monoclinic Al3 O6 V1 (space group C2/c) was studied in r2SCAN+U, where its shear modulus equals 101 GPa and its Young's modulus equals 260 GPa.
cubic Co3 Fe3 Si2 (space group Pn3̄m) was studied in DFT (r2SCAN), where its shear modulus equals 126 GPa and its Young's modulus equals 323 GPa.
tetragonal La1 Pd2 (space group I4/mmm) was studied in DFT (r2SCAN), where its shear modulus equals 31 GPa and its Young's modulus equals 83 GPa.
Na2LiPd2 (space group I4/mmm) was studied in DFT (r2SCAN), where its shear modulus equals 11 GPa and its Young's modulus equals 28 GPa.
Within r2SCAN+D4, tetragonal Al4 Fr1 Li1 Sb2 Te4 (space group I4̄m2) is found to have a shear modulus of 19 GPa and a Young's modulus of 49 GPa.
Pb2Ta2O7 (space group P2/c) was studied in DFT (r2SCAN), where its shear modulus equals 61 GPa and its Young's modulus equals 157 GPa.
Within r2SCAN+rVV10, Ba8Fe3GaS16 (space group Pm) is found to have a shear modulus of 19 GPa and a Young's modulus of 49 GPa.
tetragonal ordered Sr₂Ge₀.₅Si₀.₅ (space group P4/mmm) was studied in DFT (r2SCAN), where its shear modulus equals 20 GPa and its Young's modulus equals 48 GPa.
Within r2SCAN+rVV10, CsCaGeTe3 (space group P-31m) is found to have a shear modulus of 11 GPa and a Young's modulus of 29 GPa.
Rh2Pd6Zn6Te (space group P4mm) was studied in DFT (r2SCAN), where its shear modulus equals 51 GPa and its Young's modulus equals 137 GPa.
Within DFT (r2SCAN), monoclinic O8 Te2 Zr1 (space group C2/m) is found to have a shear modulus of 75 GPa and a Young's modulus of 187 GPa.
Within DFT (r2SCAN), InGaTe3 (space group Cm) is found to have a shear modulus of 14 GPa and a Young's modulus of 35 GPa.
tetragonal Au2 Ba1 O2 (space group I4₁/amd) was studied in DFT (PBEsol), where its shear modulus equals 15 GPa and its Young's modulus equals 43 GPa.
triclinic metavanadic acid (VO₂(OH)) (space group P1̄) was studied in r2SCAN+U+rVV10, where its shear modulus equals 26 GPa and its Young's modulus equals 63 GPa.
monoclinic N7 Sr3 Zr4 (space group P2₁/m) was studied in DFT (r2SCAN), where its shear modulus equals 114 GPa and its Young's modulus equals 273 GPa.
monoclinic Ag2 Au12 Cu19 Pd3 (space group C2/m) was studied in DFT (r2SCAN), where its shear modulus equals 43 GPa and its Young's modulus equals 119 GPa.